Simulation summary

rVV10 gives Sn3TeS3Se2 [Cm] a lowest zone-center optical phonon frequency (negative if imaginary) of 44.44 cm^-1.
r²SCAN gives iron(III) niobate (FeNbO4) [Pnc2] (cell parameters taken from ScNbO4) a lowest zone-center optical phonon frequency (negative if imaginary) of 78.92 cm^-1.
HSE06+D3 gives BTe [Fmm2] a lowest zone-center optical phonon frequency (negative if imaginary) of 88.12 cm^-1.
r²SCAN gives orthorhombic nickel monosilicide [Pnma] (uniaxially strained by -1% along [100]) a lowest zone-center optical phonon frequency (negative if imaginary) of 158.2 cm^-1.
r²SCAN predicts that Al3NP2 [P63mc] (under an applied pressure of 7.5 GPa) has a lowest zone-center optical phonon frequency (negative if imaginary) of 56.92 cm^-1.
rVV10 predicts that beryllium selenide (BeSe) [P4/nmm] (uniaxially strained by +1% along [100]) has a lowest zone-center optical phonon frequency (negative if imaginary) of 123.9 cm^-1.
r²SCAN gives NbNi2Cu [P4/mmm] (cell parameters taken from NbIr2Cu) a lowest zone-center optical phonon frequency (negative if imaginary) of 96.22 cm^-1.
GGA-PBEsol predicts that RbK2LaI6 [R3] has a lowest zone-center optical phonon frequency (negative if imaginary) of 22.35 cm^-1, a relative permittivity εr (electronic contribution, averaged over directions) of 3.143, an orientationally averaged refractive index in the long-wavelength limit of 1.773 and a Δn (ne − no) of 0.010.
HSE gives calcium stannate (CaSnO3) [R-3] (-3% [11-20] uniaxial strain, lateral dimensions fixed) a lowest zone-center optical phonon frequency (negative if imaginary) of 161.2 cm^-1.
EAM (force field) gives MgPt5 [Cmmm] a lowest zone-center optical phonon frequency (negative if imaginary) of 85.99 cm^-1.
GGA-PBEsol predicts that Ta2Fe [P-3m1] (under an applied pressure of 2.5 GPa) has a lowest zone-center optical phonon frequency (negative if imaginary) of 129.9 cm^-1.
r²SCAN predicts that MgAg2SiTe4 [I-4] has a lowest zone-center optical phonon frequency (negative if imaginary) of 26.72 cm^-1 and a lattice thermal conductivity perpendicular to the c axis at room temperature of 1.034 W/m·K.
GGA-PBEsol gives NbW4Mo [C2/m] (uniaxially strained by -1.5% along [010]) a lowest zone-center optical phonon frequency (negative if imaginary) of 145.2 cm^-1.
r²SCAN gives LiAg4Br5 [I4/m] a lowest zone-center optical phonon frequency (negative if imaginary) of 35.90 cm^-1.
r²SCAN predicts that SbAsBi6 [R3m] has a lowest zone-center optical phonon frequency (negative if imaginary) of 30.42 cm^-1.
MACE-MPA-0 (machine-learned potential) predicts that ZrFeRhGa [F-43m] (+0.75% biaxial strain in the (001) plane) has a lowest zone-center optical phonon frequency (negative if imaginary) of 151.7 cm^-1.